First-principles data

According to PET-OMat-S (machine-learned potential), monoclinic Co3NiRuSi10 (space group Cm) has a mean atomic volume of 13.4 Å3/atom.

According to PET-MAD-S 1.6 (machine-learned potential), tetragonal CN4Nb3Ta2 (space group I4/mmm) has a mean atomic volume of 10.9 Å3/atom.

At the DFT-HSE06 level, Al2AsSb (space group P-4m2) (-3% uniaxial strain along [100]) shows a calculated electronic band gap of 1.20 eV.

According to DFT-r2SCAN, rhombohedral AlNi2PTi2 (space group R3m) has a calculated direct gap Eg,dir of 0.519 eV.